Simulation summary

Q: What does HSE06-D3(BJ)//r2SCAN+rVV10 give for the reaction C5H9O2* + H2O → tBuCOOH + OH* at a full inhibitor layer of pivalic acid (bound by tBuCOOH + OH* → C5H9O2* + H2O; 3.3 per nm²) on amorphous HfO<sub>2</sub> with 6.7 OH/nm² (simulation cell cross-section 1.19 nm²) (remark: r2SCAN+rVV10 missed its lab check on layers' densities and losses; one patch of a glass that a learned potential made)?
A: The energy change of reaction from isolated reactants to adsorbed products is -0.06 eV, the energy of the separated products relative to the separated reactants is 0.83 eV and the product desorption energy is 0.89 eV.

Task: estimate the rev-vdW-DF2//r2SCAN+rVV10 result for the reaction [C6H5O3P]H* + Ru(EtCp)2 → [C6H5O3P]Ru(EtCp)* + EtCpH (Ru(EtCp)2 = bis(ethylcyclopentadienyl)ruthenium) at a full inhibitor layer of phenylphosphonic acid (bound by PhPO3H2 → PC6H6O3* + ½ H2; 1.9 per nm²) on pristine Ru(0001) (simulation cell cross-section 1.57 nm²) (remark: not checked against measurements).
Answer: energy change of reaction from isolated reactants to adsorbed products -0.33 eV and energy of the separated products relative to the separated reactants 1.44 eV

Task: estimate the rev-vdW-DF2//r2SCAN+rVV10 result for the reaction [C4H10N]* + MoCl5 → Cl* + [C4H10N]MoCl4* at a full inhibitor layer of butylamine (bound by BuNH2 → C4H10N* + ½ H2; 5.6 per nm²), less one molecule per cell, on bare TiN(100) surface (simulation cell cross-section 1.78 nm²) (remark: not checked against measurements; in the adsorbed product the ligand only bridges to the surface).
Answer: energy change of reaction from isolated reactants to adsorbed products -2.29 eV

Q: What does optB88-vdW//r2SCAN+rVV10 give for the reaction Ru(tmm)(CO)3 → Ru(tmm)(CO)2* + CO (Ru(tmm)(CO)3 = tricarbonyl(trimethylenemethane)ruthenium) at a full inhibitor layer of octylphosphonic acid (bound by OctPO3H2 + OH* → PC8H18O3* + H2O; 4.1 per nm²), less one molecule per cell, on amorphous SiO<sub>2</sub> with 4.1 OH/nm² (simulation cell cross-section 1.45 nm²) (remark: not checked against measurements; one patch of a glass that a learned potential made; the reference layer relaxed to a lower form; the slab has a lower form)?
A: The energy change of reaction from isolated reactants to adsorbed products is 1.45 eV.

Q: What does rev-vdW-DF2//r2SCAN+rVV10 give for the reaction Hf(NMe2)4 → C8H23HfN4* + H* (by C-H scission; Hf(NMe2)4 = tetrakis(dimethylamido)hafnium) at a full inhibitor layer of (dimethylamino)dimethyl(3,3,3-trifluoropropyl)silane (bound by SiMe2(C2H4CF3)(NMe2) → SiC6H13NF3* + CH3*; 1.3 per nm²) on bare W(110) (1.48 nm² cell) (remark: not checked against measurements; the inhibitors move aside, over an unknown barrier)?
A: The energy change of reaction from isolated reactants to adsorbed products is -0.83 eV.